Calculations on K on Nb's site in NbAl3 (space group I4/mmm) (rich limits set by the pure elements or spontaneous vacancies, ignoring other compounds) with DFT (r2SCAN) (remark: not checked against measurements) yield a solution energy (Nb-rich, K from bulk K) of 5.86 eV and a solution energy (Al-rich, K from bulk K) of 3.93 eV.

Calculations on the point defect Nb$_\text{Ru}$ in ruthenium monoaluminide (space group Pm$\bar{3}$m) (rich limits set by the pure elements or spontaneous vacancies, ignoring other compounds) with PBEsol on r2SCAN geometries (remark: not checked against measurements) yield a solution energy (Ru-rich, Nb from bulk Nb) of 0.73 eV and a solution energy (Al-rich, Nb from bulk Nb) of -0.52 eV.

Calculations on the point defect Ca$_\text{Al}$ in Ni$_{2}$Al$_{3}$ (space group P$\bar{3}$m1) (the lowest of the inequivalent sites) with optB86b-vdW on r2SCAN geometries (remark: not checked against measurements) yield a solution energy (against bulk Ca and bulk Al) of 2.23 eV.

Calculations on an extra Ru atom in amorphous Sc2O3 (charge -1, Fermi level at mid-gap, mean over cells' lowest sites) with HSE06 on r2SCAN geometries (remark: not checked against measurements; a learned potential made the glass) yield a solution energy (against a free Ru atom) of -0.54 eV.

With RPBE on r2SCAN geometries, we obtain for the point defect Au$_\text{Ta}$ in tantalum diboride (space group P6/mmm) (remark: not checked against measurements) a solution energy (against bulk Au and bulk Ta) of 4.90 eV.

With DFT (r2SCAN), we obtain for the point defect Mn$_\text{P}$ in molybdenum monophosphide (space group P$\bar{6}$m2) (remark: not checked against measurements) a solution energy (against bulk Mn and bulk P) of 3.05 eV.

Calculations on the point defect Y$_\text{Si}$ in ruthenium monosilicide (space group Pm$\bar{3}$m) with RPBE on r2SCAN geometries (remark: not checked against measurements) yield a solution energy (against bulk Y and bulk Si) of 1.01 eV.

With DFT (r2SCAN), we obtain for Hf_i in amorphous Ti$_{47}$N$_{33}$O$_{20}$ (relaxed from the largest voids, mean over sites) (remark: not checked against measurements; a learned potential made the glass) a solution energy (against bulk Hf) of -0.62 eV.

Calculations on one He atom in a-CaMgSi$_{2}$O$_{6}$ (at one cell's lowest site, centred 2.59 Å from the nearest atom of the undisturbed glass, closest contact He to Ca 2.60 Å) with r2SCAN+rVV10 (remark: not checked against measurements; a learned potential made the glass) yield a solution energy (from the free gas, negative if bound) of 0.04 eV and a zero-point correction to the solution energy of 0.04 eV.

Calculations on the point defect Rh$_\text{Ni}$ in trinickel silicide (space group Pm$\bar{3}$m) (rich limits set by the pure elements or spontaneous vacancies, ignoring other compounds) with RPBE on r2SCAN geometries (remark: not checked against measurements) yield a solution energy (Ni-rich, Rh from bulk Rh) of 0.15 eV and a solution energy (Si-rich, Rh from bulk Rh) of -0.42 eV.

Calculations on the point defect Os$_\text{Al}$ in nickel monoaluminide (space group Pm$\bar{3}$m) (rich limits set by the pure elements or spontaneous vacancies, ignoring other compounds) with PBEsol on r2SCAN geometries (remark: not checked against measurements) yield a solution energy (Ni-rich, Os from bulk Os) of 1.25 eV and a solution energy (Al-rich, Os from bulk Os) of 2.37 eV.

Calculations on the point defect Be$_\text{Nb}$ in niobium(III) nitride (space group P$\bar{6}$m2) with DFT (r2SCAN) (remark: not checked against measurements) yield a solution energy (against bulk Be and bulk Nb) of 3.64 eV.

With PBEsol on r2SCAN geometries, we obtain for the point defect Ru$_\text{Al}$ in rhodium aluminide (space group Pm$\bar{3}$m) (remark: not checked against measurements) a solution energy (against bulk Ru and bulk Al) of 3.79 eV.

Calculations on one triplet O2 molecule in amorphous Si$_{40}$O$_{70}$ cell representing SiOₓ at x = 1.75 (at one cell's lowest site, centred 3.24 Å from the nearest atom of the undisturbed glass, closest contact O to O 3.17 Å) with rev-vdW-DF2 on r2SCAN+rVV10 geometries (remark: not checked against measurements; the glass is a bond-switching model; the search can miss sites where the gas takes an electron or reacts) yield a solution energy (from the free gas, negative if bound) of -0.27 eV.

With RPBE on r2SCAN geometries, we obtain for the point defect Ni$_\text{Al}$ in Ru$_{2}$Al$_{3}$ (space group I4/mmm) (the lowest of the inequivalent sites, rich limits set by the pure elements or spontaneous vacancies, ignoring other compounds) (remark: not checked against measurements) a solution energy (Ru-rich, Ni from bulk Ni) of 0.41 eV and a solution energy (Al-rich, Ni from bulk Ni) of 1.53 eV.

With rev-vdW-DF2 on r2SCAN+rVV10 geometries, we obtain for one N2 molecule in amorphous Ta3N5 (at one cell's lowest site, centred 2.73 Å from the nearest atom of the undisturbed glass, closest contact N to Ta 2.56 Å) (remark: not checked against measurements; a learned potential made the glass; for the intact gas, which may also react with the glass) a solution energy (from the free gas, negative if bound) of -0.04 eV.

With PBEsol on r2SCAN geometries, we obtain for W_i in amorphous Al$_{3}$O$_{3}$N (charge +4, Fermi level at mid-gap, mean over cells' lowest sites) (remark: not checked against measurements; a learned potential made the glass) a solution energy (against bulk W) of 4.17 eV and a solution energy (against a free W atom) of -4.98 eV.

Calculations on an extra Ru atom in amorphous MgAl2O4 (charge +2, Fermi level at mid-gap, mean over cells' lowest sites) with DFT (r2SCAN) (remark: not checked against measurements; a learned potential made the glass) yield a solution energy (against bulk Ru) of 4.17 eV and a solution energy (against a free Ru atom) of -2.10 eV.

Calculations on Os on Ag's site in Ag (space group Fm-3m) with optB86b-vdW on r2SCAN geometries (remark: not checked against measurements) yield a solution energy (against bulk Os) of 2.78 eV.

With DFT (r2SCAN), we obtain for Co_i in amorphous Nb$_{2}$O$_{5}$ (charge +1, Fermi level at mid-gap, mean over cells' lowest sites) (remark: not checked against measurements; a learned potential made the glass; an electronic state is unsure) a solution energy (against bulk Co) of -0.58 eV and a solution energy (against a free Co atom) of -5.21 eV.

With DFT (r2SCAN), we obtain for the V_C–S complex in tantalum(IV) carbide (space group Fm$\bar{3}$m) (S next to 6 Ta and 12 C, including the vacancy's formation, S taken from H2S with release of H2, removed C referred to the pure element) (remark: not checked against measurements) a solution energy (without zero-point energy) of 1.85 eV and a solution energy (with zero-point energy) of 1.78 eV.

With r2SCAN on rescaled RPBE geometries, we obtain for the point defect He$_\text{i}$ in cobalt metal (space group P6$_{3}$/mmc) (ferromagnetic, most stable site, He taken from He gas) (remark: not checked against measurements; this functional tends to overestimate metals' moments) a solution energy (without zero-point energy) of 4.62 eV and a solution energy (with zero-point energy from RPBE) of 4.71 eV.

Calculations on Pt_i in amorphous InGaZnO$_{4}$ (charge +4, Fermi level at mid-gap, mean over cells' lowest sites) with r2SCAN+rVV10 on r2SCAN geometries (remark: not checked against measurements; a learned potential made the glass) yield a solution energy (against bulk Pt) of 1.32 eV and a solution energy (against a free Pt atom) of -4.79 eV.

Calculations on Ni_i in amorphous Al$_{2}$SiO$_{5}$ (charge +2, Fermi level at mid-gap, mean over cells' lowest sites) with PBEsol on r2SCAN geometries (remark: not checked against measurements; a learned potential made the glass) yield a solution energy (against bulk Ni) of 2.73 eV and a solution energy (against a free Ni atom) of -2.73 eV.